Computed values

Formula	Symmetry	Method	Remark	Formation energy [eV/atom]
BST50	Amm2	DFT (PBE)	-	-3.1
Y3InP2N2	P4/mmm	SCAN	doubtful: it includes the strain energy of another functional's geometry	-1.1